First-principles data

alpha-quartz SiO2 [P3221], S-on-O substitution by r2SCAN -> net atomic charge of S from Bader analysis, defect charge state +2 -0.18 e
vertical stack of monolayer Bi2Se3 (top) and polar monolayer α-In2Se3 (bottom), 1×1-on-1×1 interface, polar layer strained to the common lattice, its dipole toward Bi2Se3 relative to its dipole pointing away by HSE06-D3(BJ) on r²SCAN+rVV10 geometries (remark: not checked against measurements) -> change in the vacuum-to-vacuum electrostatic potential difference, Δ(φ_above − φ_below) 2.609 V
O2 on fluorinated α-Al2O3(1-102) (8.2 terminal and 8.2 bridging F per nm²), intact molecule, surface coverage 0.82 nm^-2 by rev-vdW-DF2//r²SCAN+rVV10 (remark: not checked against measurements; the surface is metastable, as it has a lower form) -> adsorption energy (negative if bound) -0.09 eV
reaction AlH(Me-amd)* → AlH* + Me-amd* on Al-terminated NiAl(100), Me-amd: N,N'-dimethylacetamidinate by rev-vdW-DF2 (remark: this method puts whole depositions too far uphill) -> reaction energy with each species adsorbed separately -0.22 eV
clean (110) surface of molybdenum, one impact of a neutral 50 eV Ar atom, normal incidence, impact line 1.56 Å from one top Mo atom and 1.68 Å from another top Mo atom, slab at 0 K by r²SCAN molecular dynamics (remark: one trajectory, not a mean) -> max. Ar depth relative to the highest host atom (positive below, negative above) 0.89 Å, minimum projectile–Mo distance along the trajectory 1.46 Å, max. recoil KE of any Mo slab atom 20.42 eV
adsorbate-free Ru(0001), band of the skeletal bend at CH bonded to two C and Ru (mixed with the skeletal bend at Ru bonded to two C and 9 Ru; bend of CH bonded to two C and Ru; the higher in wavenumber of 2 such; one mode per cell) at the reacting site before the step C5H5* → C5H4* + H* (earlier: Cp is adsorbed alone), cell covering 1.0 square nanometres by rev-vdW-DF2 (remark: not checked against measurements) -> IR intensity per cell with the field normal to the surface 0.0 km/mol
a-Hf0.5Zr0.5O2/a-SiO2 stack, O atom (bonded to 1 H at 0.97 Å and 3 Hf at 2.15 to 2.35 Å; bonded to the added H; 4.4 Å into the amorphous Hf0.5Zr0.5O2 from the interface) at interstitial H (charge +1; 4.6 Å into the amorphous Hf0.5Zr0.5O2 from the interface) in a stack by HSE06 ΔSCF (remark: atoms' shifts narrowly missed their lab check; one small model of the interface) -> O 1s core-level shift with respect to the mean binding energy in the interior of a-Hf0.5Zr0.5O2 without the defect 2.15 eV
β-Si3N4, C–Ti defect pair (C_Si–Ti_Si), spin magnetic moments of 1 and 0 μB in charge states -1 and -2, respectively, metastable in charge state -2 by DD-r²SCAN (remark: it has rearranged away from the named sites; a lower electronic state was found; such values missed their lab check) -> photon energy of vertical emission on electron capture at charge -1, if radiative 0.14 eV, vertical optical transition energy for electron ionization at q = -2 3.91 eV, Eem for hole capture at q = -2 (vertical, if radiative) 3.04 eV, vertical photoionization energy for hole emission from charge state -1 6.82 eV
reaction AlH(EtCp)* → Al(EtCp)* + H* on Al/Ru-terminated RuAl(110) by RPBE//rev-vdW-DF2 (remark: an adsorbate's ring lies on the surface, and has nearly left its metal; no saddle, as the path falls straight to the products; the top lies below the separated reactants or products) -> E_max(proposed path) − E(adsorbed reactant) -0.70 eV
m-phase Hf0.5Zr0.5O2 (P21/c), Sr dopant at 3.12% of cation sites, O vacancies at 1.56% (charge-compensating) and 3.12% (uncompensated) of O sites, 0 GPa, Zr16Hf15SrO61 quasirandom supercell, single configuration by r²SCAN+rVV10 -> monoclinic angle 98.8 °, cell volume normalized per cation site 34.68 Å3
2H-MoS2 [P63/mmc], Se–H defect pair (Se_S–H_i), 2H polytype, at the measured lattice, charge -1, atom: S with 1 H at 1.44 Å and 3 Mo at 2.43 to 2.73 Å, 1.4 Å from the defect by PBEsol ΔSCF on r²SCAN geometries (remark: such values missed their lab check, which had only other elements) -> S 2p core-level binding energy shift from the defect-free crystal 0.01 eV
bare monoclinic HfO2(001), surface Hf atom (bonded to 4 O, and to 2 O of the adsorbate; 0.8 Å below the adsorbate-free surface's top heavy atom) beside intact adsorbed CoCp(CO)2, coverage 0.95 per nm² by r²SCAN ΔSCF on r²SCAN+rVV10 geometries (remark: its lab check passed, but had no case like this; the surface is metastable, as it has a lower form; a bond of the surface opens; less sure, as electrons probably drifted into a level that the hole pulls down; less sure for a transition metal in a compound) -> Hf 4f7/2 CLS relative to the substrate component -0.11 eV, core-hole screening contribution to the Hf 4f7/2 BE shift relative to the substrate signal 0.11 eV